{"formula": "LiCaZn", "sg": "C2/m", "xc": "r²SCAN", "density [g/cm³]": 2.67, "energy above competing phases [meV/atom]": 18, "cohesive energy [eV/atom]": 1.86, "states at Fermi level [per eV per atom]": 0.67}
{"formula": "Rb2KAlF6", "sg": "Fm-3m", "xc": "r2SCAN, without spin-orbit coupling, over all directions", "mean electron mass [electron masses]": 0.51}
{"formula": "CoGeSi", "sg": "F-43m", "xc": "r²SCAN", "volume [Å³ per atom]": 13.5}
{"formula": "MgBe2P2", "sg": "P-3m1", "xc": "r²SCAN", "volume [Å³ per atom]": 14.3}
{"formula": "Ca2BiF", "sg": "P21/c", "case": "(10-4) face", "xc": "r2SCAN+rVV10", "surface energy [J/m²]": 0.58}
{"formula": "CoNb3S6", "sg": "P6322", "xc": "r2SCAN, with independent particles", "film's extinction coefficient k at 365 nm": 1.82, "film's refractive index n at 365 nm": 3.14}
{"formula": "Mg2IrAl", "sg": "F-43m", "case": "(331) face", "xc": "r²SCAN", "surface energy [J/m²]": 1.11}
{"formula": "AgZn2GaS4", "sg": "I-4", "case": "temperature: 600, bands: hse06, carriers: holes, doping: 19", "xc": "r2SCAN's bands fitted to HSE06's (with spin-orbit coupling)", "band gap of the bands used, in HSE06 with spin-orbit coupling [eV]": 2.48}
{"formula": "Ag6CuF12", "sg": "R-3", "xc": "r2SCAN, with independent particles", "film's extinction coefficient k at 248 nm": 0.36, "film's refractive index n at 248 nm": 1.40}
{"formula": "Y4ZrRh5", "sg": "P4/mmm", "case": "(111) surface", "xc": "r²SCAN", "surface energy [J/m²]": 1.44}
{"formula": "Ti2Cr2C3", "sg": "C2/m", "xc": "r²SCAN", "net moment [μB per atom]": 0.00}
{"formula": "CsErO2", "sg": "P63/mmc", "case": "U: 5, valence: 3", "xc": "r2SCAN+U, with Er³⁺ and U = 5 eV", "position of the highest filled 4f level by r2SCAN+U [eV]": -3.2, "position of the lowest empty 4f level by r2SCAN+U [eV]": 5.5}